{"formula": "bare α-Al2O3 (0001) substrate", "case": "surface Al atom (bonded to 3 O, and to C of the adsorbate; 0.2 Å above the adsorbate-free surface's top heavy atom) beside intact adsorbed GaEt3, coverage 0.73 per nm²", "xc": "r2SCAN ΔSCF on r2SCAN+rVV10 geometries", "remark": "its lab check passed, but had no case like this; at best metastable, as a reacted form is lower", "ΔEB(Al 2p3/2) relative to the substrate line [eV]": 0.33, "Al 2p3/2 initial-state shift vs. the substrate line [eV]": 0.02, "screening component of the substrate-referenced aluminum 2p3/2 binding-energy shift [eV]": 0.31}